DFT results

compound & space group & method & enthalpy of formation [eV/atom] \\
\hline
orthorhombic Ca$_{2}$CdO$_{3}$ & Immm & r²SCAN+rVV10 & -2.6 \\
palmierite-type Ba3Nb2O8 & R-3m & r²SCAN+rVV10 & -3.2 \\
triclinic ZnAl$_{3}$GeN$_{5}$ & P1 & r2SCAN & -1.1 \\
Ir10Cu2Au18Be10Al5 & I4/m & r2SCAN & -0.4 \\
cubic ZrRhGe & F$\bar{4}$3m & r2SCAN & -0.8 \\
rhombohedral Cd$_{3}$S$_{2}$Cl$_{2}$ & R$\bar{3}$m & r²SCAN+rVV10 & -1.0 \\
Hf5W3O19 & P-1 & r2SCAN & -3.1 \\
trigonal ScPo$_{2}$ & P$\bar{3}$m1 & vdW-DF-cx & -0.7 \\
triclinic La$_{8}$Sc$_{8}$SbAsSe$_{20}$Br$_{2}$ & P1 & r2SCAN & -2.1 \\
Ni2RuPt & P4/mmm & r2SCAN & 0.1 \\
trigonal InSbSe & P3m1 & optB86b-vdW & -0.3 \\
monoclinic AlPaBr$_{6}$Cl$_{2}$ & Pm & r2SCAN & -1.6 \\
cubic Hf$_{4}$V$_{2}$O & Fd$\bar{3}$m & r2SCAN & -0.8 \\
Nb2Se & C2/m & r2SCAN & -0.6 \\
orthorhombic TiAlGe & Cmcm & r2SCAN & -0.4 \\
hexagonal Ba$_{2}$Sr$_{3}$Sb$_{3}$ & P6$_{3}$/mcm & r²SCAN+rVV10 & -1.2 \\
monoclinic Cs$_{2}$SnSe$_{3}$ & C2/m & r²SCAN+rVV10 & -1.1 \\
monoclinic SrTiSiO$_{5}$ & C2/c & r2SCAN & -3.3 \\
Ba12Lu23AuO48 & P1 & r2SCAN & -3.4 \\
hexagonal ScZr$_{5}$O$_{6}$ & P$\bar{6}$2m & r2SCAN & -2.9 \\
trigonal InRh$_{12}$Sb$_{10}$Se$_{13}$ & P3 & r²SCAN+rVV10 & -0.6 \\
cubic Ti$_{7}$NbN$_{8}$ & Fm$\bar{3}$m & r2SCAN & -1.8 \\
rhombohedral Hf$_{3}$Bi$_{2}$N$_{2}$ & R$\bar{3}$m & r2SCAN & -1.1 \\
monoclinic NbSbO$_{5}$ & Cc & r2SCAN & -2.2 \\
tetragonal GeNb$_{4}$S$_{4}$ & I4/mcm & r2SCAN & -0.9 \\
rhombohedral Al$_{2}$Cr$_{3}$O$_{12}$ (aluminium chromate) & R$\bar{3}$ & r²SCANh & -2.1 \\
tetragonal MgPd$_{5}$Si & P4/mmm & r2SCAN & -0.6 \\
NbSbS2 & P-6m2 & r²SCAN+rVV10 & -0.9 \\
monoclinic Ca$_{2}$Fe$_{2}$N$_{3}$ & C2/m & r2SCAN & -0.7 \\
hexagonal Ti$_{2}$ON & P6$_{3}$/mmc & r2SCAN & -2.3 \\
rhombohedral Ni$_{2}$CuAl$_{5}$ & R$\bar{3}$m & r2SCAN & -0.5 \\
hexagonal LuHgHf$_{2}$N$_{2}$ & P6$_{3}$/mmc & r2SCAN & -1.4 \\